{"compound": "amorphous InGaZnO4 (cooled at 270 K/ps)", "system": "In atom (with a share of the trapped electrons; neighbours O at 2.09, 2.14, 2.15 and 2.44 Å; nearest metal In at 2.86 Å; 2.17 Å from the defect) at an O vacancy (charge 0; the missing O was bonded to 2 In and 1 Ga; nearest metals In at 1.0 Å, In at 2.2 Å, Ga at 2.9 Å, Ga at 3.4 Å and Zn at 3.7 Å)", "method": "HSE06 on r²SCAN geometries", "remark": "such values missed their lab check, which had only other elements; a learned potential made the glass; the structure isn't a minimum in HSE06", "indium-115 quadrupolar coupling C_Q [MHz]": -195, "η (EFG)": 0.68}
{"compound": "amorphous In-Zn oxide (In:Zn = 1:1)", "system": "In atom (bonded to 5 O; to 6 O without the defect; 2.56 Å from the defect) at an O vacancy holding one H (charge +1; as H on metal; the missing O was bonded to 3 In and 1 Zn; nearest metals Zn at 1.9 Å, In at 2.2 Å, In at 2.6 Å, In at 2.7 Å and Zn at 2.7 Å)", "method": "r2SCAN", "remark": "such values missed their lab check, which had only other elements; a learned potential made the glass; the sign means little, as η is near 1", "indium-115 quadrupolar coupling C_Q [MHz]": -157, "η (EFG)": 0.96}
{"compound": "amorphous In-Ga-Zn oxide (In:Ga:Zn = 2:1:1)", "system": "In atom (bonded to 6 O and 1 H; to 6 O without the defect; 2.44 Å from the defect) at interstitial H (charge -1; as H on metal; nearest metals Zn at 1.6 Å, In at 2.0 Å, In at 2.4 Å, Zn at 2.8 Å and Ga at 3.7 Å)", "method": "HSE06 on r²SCAN geometries", "remark": "such values missed their lab check, which had only other elements; a learned potential made the glass; usually not the lowest form at this charge; includes a lasting rearrangement of the glass", "indium-115 quadrupolar coupling C_Q [MHz]": 221}
{"compound": "amorphous In-Ga-Zn oxide (In:Ga:Zn = 3:1:2)", "system": "In atom (bonded to 6 O; 3.46 Å from the defect) at interstitial H (charge -1; as H on metal; nearest metals Zn at 1.8 Å, In at 1.9 Å, Zn at 2.5 Å, In at 2.7 Å and Ga at 3.3 Å)", "method": "r2SCAN", "remark": "such values missed their lab check, which had only other elements; a learned potential made the glass; usually not the lowest form at this charge; includes a lasting rearrangement of the glass; the sign means little, as η is near 1", "indium-115 quadrupolar coupling C_Q [MHz]": -187, "η (EFG)": 0.94}
{"compound": "amorphous In2O3", "system": "In atom (bonded to 6 O; 2.75 Å from the defect) at interstitial H (charge -1; as H on metal; nearest metals In at 1.9 Å, In at 2.0 Å, In at 2.8 Å, In at 2.8 Å and In at 3.3 Å)", "method": "r2SCAN", "remark": "such values missed their lab check, which had only other elements; a learned potential made the glass; usually not the lowest form at this charge", "indium-115 quadrupolar coupling C_Q [MHz]": -243, "η (EFG)": 0.31}
{"compound": "In-Ga-Zn oxide (amorphous, 2:2:1 metal atomic ratio)", "system": "In atom (bonded to 5 O; to 4 O without the defect; 2.86 Å from the defect) at interstitial H (charge -1; as a hydroxyl; nearest metals Ga at 2.3 Å, Ga at 2.8 Å, In at 2.9 Å, Zn at 2.9 Å and In at 3.3 Å)", "method": "LAK on r²SCAN geometries", "remark": "such values missed their lab check, which had only other elements; a learned potential made the glass; metals trap two of the electrons, and in HSE06 such forms are almost never as stable as charge +1; includes a lasting rearrangement of the glass", "indium-115 quadrupolar coupling C_Q [MHz]": -212}
{"compound": "a-In-Ga-O (cation ratio In:Ga = 3:1)", "system": "In atom (bonded to 5 O; to 6 O without the defect; 2.22 Å from the defect) at an O vacancy (charge +2; the missing O was bonded to 4 In; nearest metals In at 2.0 Å, In at 2.2 Å, In at 2.3 Å, In at 3.0 Å and Ga at 3.2 Å)", "method": "LAK on r²SCAN geometries", "remark": "such values missed their lab check, which had only other elements; a learned potential made the glass", "indium-115 quadrupolar coupling C_Q [MHz]": -137}
{"compound": "amorphous In-Ga-Zn oxide (In:Ga:Zn = 3:1:1)", "system": "In atom (bonded to 5 O; to 6 O without the defect; 2.66 Å from the defect) (the lower in coupling of 2 such) at an O vacancy (charge +2; the missing O was bonded to 4 In; nearest metals In at 2.4 Å, Ga at 2.4 Å, In at 2.6 Å, In at 2.7 Å and In at 2.7 Å)", "method": "HSE06 on r²SCAN geometries", "remark": "such values missed their lab check, which had only other elements; a learned potential made the glass; the structure isn't a minimum in HSE06", "indium-115 quadrupolar coupling C_Q [MHz]": 157}
{"compound": "In-Ga-Zn oxide (amorphous, 10:1:1 metal atomic ratio)", "system": "In atom (bonded to 6 O; 3.82 Å from the defect) at interstitial H (charge -1; as H on metal; nearest metals In at 1.8 Å, In at 1.8 Å, In at 3.2 Å, In at 3.3 Å and In at 3.5 Å)", "method": "LAK on r²SCAN geometries", "remark": "such values missed their lab check, which had only other elements; a learned potential made the glass; usually not the lowest form at this charge; includes a lasting rearrangement of the glass", "indium-115 quadrupolar coupling C_Q [MHz]": -275}
{"compound": "a-In-Zn-O (cation ratio In:Zn = 5:1)", "system": "In atom (bonded to 4 O; 2.86 Å from the defect) at interstitial H (charge -1; as H on metal; nearest metals Zn at 1.6 Å, In at 1.9 Å, In at 2.9 Å, Zn at 3.1 Å and In at 3.5 Å)", "method": "HSE06 on r²SCAN geometries", "remark": "such values missed their lab check, which had only other elements; a learned potential made the glass; usually not the lowest form at this charge; the sign means little, as η is near 1", "indium-115 quadrupolar coupling C_Q [MHz]": -178}
{"compound": "In-Ga-Zn oxide (amorphous, 4:2:3 metal atomic ratio)", "system": "In atom (neighbours O at 2.06, 2.09, 2.09 and 2.13 Å; nearest metal Zn at 3.20 Å; 2.48 Å from the defect) at an O vacancy (charge +2; the missing O was bonded to 1 In, 1 Ga and 1 Zn; nearest metals Zn at 2.1 Å, Ga at 2.4 Å, In at 2.5 Å, In at 3.0 Å and Zn at 3.0 Å)", "method": "HSE06 on r²SCAN geometries", "remark": "such values missed their lab check, which had only other elements; a learned potential made the glass", "indium-115 quadrupolar coupling C_Q [MHz]": 181, "η (EFG)": 0.53}
{"compound": "amorphous In-Ga-Zn oxide (In:Ga:Zn = 2:1:2)", "system": "In atom (bonded to 5 O at 2.05 to 2.27 Å), defect-free, quenched sample 4", "method": "r2SCAN", "remark": "such values missed their lab check, which had only other elements; a learned potential made the glass", "indium-115 quadrupolar coupling C_Q [MHz]": 251, "η (EFG)": 0.85}